Computed values

| Compound | Symmetry | Case | Theory | Remark | Energy barrier for dissociating gaseous H$_2$S on the surface (r²SCAN) [eV] |
|---|---|---|---|---|---|
| Zn$_8$Pd$_3$La$_3$ | Immm, orthorhombic | (001) slab | the study of a molecule's splitting in DFT (r2SCAN, on a path from the gas that only a learned potential relaxed) | on (001) | 0.00 |
| Pd$_6$TaCa | P4/mmm, tetragonal | (001) slab | r2SCAN | on the Pd side of (001), with the saddle 0.52 eV below the gas | 0.00 |
| Pd$_4$BaP$_2$ | P4$_2$/mnm, tetragonal | (101) slab | r2SCAN | on (101), with the saddle 0.72 eV below the gas | 0.00 |
| Ni$_6$WTa | Pmm2, orthorhombic | (001) slab | the study of a molecule's splitting in DFT (r2SCAN, on a path from the gas that only a learned potential relaxed) | on the second side of (001) | 0.00 |
| Sc6Ni5Ru | Cmmm | (100) surface | r2SCAN | on (100) | 0.00 |
| Pd$_3$Ba$_2$P$_3$ | Immm, orthorhombic | (116) slab | r2SCAN | on (116), with the saddle 0.72 eV below the gas | 0.00 |
| beta1-ZnNi | - | (101) slab | r2SCAN | on (101), with the saddle 0.32 eV below the gas | 0.00 |
| Pd4Ge | P-1 | (1-11) surface | r2SCAN | on (1−11), with the saddle 0.63 eV below the gas | 0.00 |
| Pd8Pb | I4/mmm | (301) surface | r2SCAN | on (301), with the saddle 0.68 eV below the gas | 0.00 |
| Hf2Pd3Zn | P-3m1 | (0001) surface | r2SCAN | on (0001), with the saddle 0.55 eV below the gas | 0.00 |
| AuPd$_4$B | C2/c, monoclinic | (20$\bar{1}$) slab | r2SCAN | on (20−1), with the saddle 0.48 eV below the gas | 0.00 |
| Pd$_4$Ca$_3$P$_4$ | Pmmm, orthorhombic | (112) slab | the study of a molecule's splitting in DFT (r2SCAN, on a path from the gas that only a learned potential relaxed) | on (112) | 0.00 |